Simulation summary

| Compound | Symmetry | System | Functional | Result |
|---|---|---|---|---|
| K2CaCdSb2 | #115 | uniaxial [100] strain of +2.4% | r²SCAN | elastic strain energy 2.604 meV/atom; stress along the uniaxial loading direction (positive for tension) 0.990 GPa |
| wurtzite-kesterite copper zinc silicon sulfide | - | uniaxial [100] strain of -1% | GGA-PBEsol | elastic strain energy 0.837 meV/atom; stress along the uniaxial loading direction (positive for tension) -1.526 GPa |
| Ga3Al3P2Sb4 | #156 | uniaxial [11-20] strain of -0.75% | PET-OMat-S (machine-learned potential) | elastic strain energy 0.427 meV/atom; stress along the uniaxial loading direction (positive for tension) -0.642 GPa |
| rhombohedral graphite (C) | R-3m | -2.4% biaxial strain in the (0001) plane, other dimensions held | GFN1-xTB (tight binding) | elastic strain energy 49.65 meV/atom; average in-plane stress (tensile positive) -41.08 GPa |
| CaMnSi2O6 | R-3 | -3% uniaxial strain along [11-20], other dimensions held | SevenNet-l3i5 (machine-learned potential) | elastic strain energy 6.395 meV/atom; stress along the uniaxial loading direction (positive for tension) -5.224 GPa |
| rock-salt CaO | Fm-3m | +1.5% shear strain between [110] and [001] | rigid-ion Morse (force field) | elastic strain energy 0.436 meV/atom; τ 0.684 GPa |
| KTlCu4Nb2S8 | #6 | (100)-plane biaxial strain: +2%, cell clamped out of plane | MACE-MPA-0 (machine-learned potential) | elastic strain energy 2.663 meV/atom; average in-plane stress (tensile positive) 0.788 GPa |
| Mg3Nb2O8 | #12 | uniaxial [001] strain of -4.5% | r²SCAN | elastic strain energy 11.35 meV/atom; stress along the uniaxial loading direction (positive for tension) -6.692 GPa |
| ZrPd2O6 | #162 | uniaxial [1-100] strain of -0.5% | GGA-PBEsol | elastic strain energy 0.179 meV/atom; stress along the uniaxial loading direction (positive for tension) -1.023 GPa |
| GaSb | R-3m | +1% uniaxial strain along [0001] | r²SCAN | elastic strain energy 0.930 meV/atom; stress along the uniaxial loading direction (positive for tension) 1.007 GPa |
| ordered In0.8Ga0.2As | #44 | uniaxial [100] strain of -3% | vdW-DF2 | elastic strain energy 5.574 meV/atom; stress along the uniaxial loading direction (positive for tension) -1.922 GPa |
| Cu2In2S3Te | C2 | +1.2% shear strain between [100] and [010] | r²SCAN | elastic strain energy 0.373 meV/atom; τ 0.432 GPa |